DFT results

Task: estimate the ωB97X-D3(BJ) result for the transition state of the gas-phase abstraction MoO2Cl2 + SiCl3 → MoO2Cl + SiCl4 (doublet path).
Answer: r(Mo–Cl) for the bond being broken 2.37 Å, Mayer bond order of the breaking Mo–Cl bond 0.72, incipient Si–Cl bond distance 2.50 Å and Mayer bond order (MBO) of the Si–Cl bond being formed 0.46

Task: estimate the ωB97X-D3(BJ) result for the saddle point for the gas-phase MoOCl3 + SiH(CH3)3 → MoH(O)Cl2 + SiCl(CH3)3 ligand-exchange reaction (S = 1/2 pathway).
Answer: r(Mo–Cl) for the bond being broken 2.38 Å, Mayer bond order of the breaking Mo–Cl bond 0.70, r(Si–H) for the bond being broken 1.76 Å, Mayer bond order of the breaking Si–H bond 0.32, incipient Mo–H bond distance 1.74 Å and Mayer bond order (MBO) of the Mo–H bond being formed 0.57